Computed values

La4RhPd(101) surface (space group P4/mcc, no. 124), 9.5 Å film / PBEsol / mean density of states in a window of roughly ±0.2 eV centred on EF: 1.117 states/eV per atom
EuIr2Si2 (space group I4/mmm, no. 139) / PBEsol / mean density of states in a window of roughly ±0.2 eV centred on EF: 0.940 states/eV per atom / spin polarization near the Fermi level: 65.58 % / largest local magnetic moment (spin contribution): 6.633 μB
PtPd3(100) surface (space group I4/mmm, no. 139), 7.8 Å film / HSE06 / mean density of states in a window of roughly ±0.2 eV centred on EF: 0.915 states/eV per atom
FeCo2B, (010)-oriented slab, about 10 Å thick, with Mn for the outermost Co / HSEsol / mean density of states in a window of roughly ±0.2 eV centred on EF: 0.292 states/eV per atom / spin polarization near the Fermi level: -25.05 % / largest local magnetic moment (spin contribution): 3.833 μB
ZrTi2Nb6 (space group C2/m), (110) surface, 8.3 Å film / HSE12s+SOC / mean density of states in a window of roughly ±0.2 eV centred on EF: 0.963 states/eV per atom
Y5InTe4, (001)-oriented slab, about 9 Å thick (on the ordered crystal's own axes), with Al for the outermost In / HSE06 / mean density of states in a window of roughly ±0.2 eV centred on EF: 0.314 states/eV per atom
IrPtGe4, (110)-oriented slab, about 8 Å thick, with Pd for the outermost Ir / TM / mean density of states in a window of roughly ±0.2 eV centred on EF: 0.394 states/eV per atom
Ti5Ru6As, (001)-oriented slab, about 13 Å thick (on the ordered crystal's own axes), with Mn for the outermost Ti / r²SCAN / mean density of states in a window of roughly ±0.2 eV centred on EF: 0.436 states/eV per atom / spin polarization near the Fermi level: 1.32 % / largest local magnetic moment (spin contribution): 4.084 μB